Calculated properties

formula & space group & system & functional & remark & result \\
\hline
monoclinic AlInNSb & P2$_1$/m, monoclinic & - & HSE06 & - & DOS within ~0.2 eV of E$_F$ 0.143 states/eV per atom \\
orthorhombic InLa$_2$Te & Pmmm, orthorhombic & - & r2SCAN & - & DOS within ~0.2 eV of E$_F$ 0.734 states/eV per atom; mean Fermi velocity ⟨v$_F$⟩ 3.507 10⁵ m/s; energy difference ΔE with respect to the Cmcm phase 86.50 meV/atom \\
NbPd2 & Immm & +2% uniaxial strain along [100] & r2SCAN & - & DOS within ~0.2 eV of E$_F$ 0.594 states/eV per atom; mean Fermi velocity ⟨v$_F$⟩ 5.329 10⁵ m/s; E(ε) − E(0) 2.950 meV/atom; uniaxial stress σ (positive in tension) 2.704 GPa \\
V2In & Cmcm & - & LDA & - & DOS within ~0.2 eV of E$_F$ 0.947 states/eV per atom; modulus of rigidity (Hill average) 66.06 GPa; Young's modulus (Voigt–Reuss–Hill average) 174.7 GPa; Hill-averaged Poisson ratio 0.322; polycrystalline longitudinal sound velocity 5.599 km/s; polycrystalline shear wave velocity 2.866 km/s \\
orthorhombic CuHfIr & Cmcm, orthorhombic & - & OFR2 & - & DOS within ~0.2 eV of E$_F$ 0.570 states/eV per atom \\
rock-salt GaAs & Fm-3m & - & HSEsol+SOC & - & DOS within ~0.2 eV of E$_F$ 0.437 states/eV per atom; mean Fermi velocity ⟨v$_F$⟩ 10.30 10⁵ m/s \\
orthorhombic AlMo$_5$Ti & Fmm2, orthorhombic & P = 6 GPa & r2SCAN & - & DOS within ~0.2 eV of E$_F$ 0.662 states/eV per atom \\
tetragonal Co$_6$MoNb & P4/mmm, tetragonal & - & r2SCAN & - & DOS within ~0.2 eV of E$_F$ 0.874 states/eV per atom; DOS spin polarization near E$_F$ -53.61 %; highest spin magnetic moment among all atomic sites 1.609 Bohr magnetons \\
hexagonal SeZr & P-62m, hexagonal & - & HSE12s & - & DOS within ~0.2 eV of E$_F$ 0.243 states/eV per atom \\
AgCuCl6 & R-3 & - & LDA & doubtful: it relaxed to a cell whose proportions differ from the given one's by over 8% & DOS within ~0.2 eV of E$_F$ 1.291 states/eV per atom \\
tetragonal AuRhV & I4mm, tetragonal & at the lattice parameters of NbRhAu & PBEsol & - & DOS within ~0.2 eV of E$_F$ 0.891 states/eV per atom; mean Fermi velocity ⟨v$_F$⟩ 2.294 10⁵ m/s; DOS spin polarization near E$_F$ 6.44 %; highest spin magnetic moment among all atomic sites 0.341 Bohr magnetons \\
Ta4VMn5 & P4/mmm & -1% biaxial strain in the (001) plane & PBEsol & - & DOS within ~0.2 eV of E$_F$ 0.301 states/eV per atom; E(ε) − E(0) 4.788 meV/atom; mean in-plane normal stress in the tension-positive convention -5.784 GPa \\
rhombohedral MoNb & R-3m, rhombohedral & - & TPSS & - & DOS within ~0.2 eV of E$_F$ 0.878 states/eV per atom; mean Fermi velocity ⟨v$_F$⟩ 5.886 10⁵ m/s \\
C3Si7 & Cm & +2.4% biaxial strain in the (001) plane, other dimensions held & r2SCAN & - & DOS within ~0.2 eV of E$_F$ 0.090 states/eV per atom; mean in-plane normal stress in the tension-positive convention 7.618 GPa \\
delta-hafnium(III) nitride & - & - & LDA & - & DOS within ~0.2 eV of E$_F$ 0.292 states/eV per atom; mean Fermi velocity ⟨v$_F$⟩ 11.26 10⁵ m/s \\
hexagonal MoPt$_3$ & P6$_3$/mmc, hexagonal & - & PBEsol & - & DOS within ~0.2 eV of E$_F$ 0.717 states/eV per atom \\